Compound	Symmetry	Method	Remark	Effective mass of electrons [m_e]
tetragonal K4Li4SeSTe2	I4mm, no. 107	SCAN	-	0.31
rhombohedral RbInO2	R3m, no. 160	optB86b-vdW	-	0.29
monoclinic Ir2RhP3I5Cl	Cm, no. 8	r²SCAN+D3(BJ)	doubtful: the gap is so narrow that the bands may be inverted	0.44
AlGaTe2	Cm	LDA	-	0.24
triclinic NaCuHgSnSSe3	P1, no. 1	HSE06	-	0.12
Ba2Ca3Bi2O2	P-4m2	MS1	-	0.19
MgBeSn2P2As2	P1	r2SCAN	doubtful	0.24
GeGaAsSe	P3m1	r²SCAN+D3(BJ)	doubtful	0.25
triclinic AlInGa2S4Se2	P1, no. 1	PBEsol	doubtful: it relaxed to a cell whose proportions differ from the given one's by over 8%	0.19
monoclinic CsRbLi2HfSe4	P2, no. 3	r2SCAN	-	1.07
monoclinic Rb2PbCd2S4	C2/m, no. 12	HLE17	-	0.63
tetragonal Fr2MoOI5	I4mm, no. 107	HISS	not the ground state	1.21
monoclinic KRbTl2O2	Cm, no. 8	HSE06	-	0.41
Cd2Al2Se5	P-3m1	LDA	-	0.12
rhombohedral PbMgSSe	R3m, no. 160	OFR2	-	0.29
orthorhombic NaLiCu2S2	Imm2, no. 44	HSE12s	-	0.23
Ag2B2TeS2Se	C2	LDA	-	0.31
tetragonal K3NbO4	I4/mmm, no. 139	LDA	doubtful	0.39
monoclinic Ba4Y3LuO10	Cm, no. 8	r²SCAN+D3(BJ)-ATM	-	0.54
KCl2F	P4/mmm	TASK	-	0.67
monoclinic Sr4Mg2Sb3As	Cm, no. 8	r²SCAN+rVV10	-	0.33
AgCuCdSiS4	I-4	PBEsol	-	0.17
monoclinic SnGe2SiO8	C2/m, no. 12	r2SCAN	-	0.28
Cs2Li2SeTe	P4mm	PBEsol	doubtful: two programs disagree under PBEsol	0.74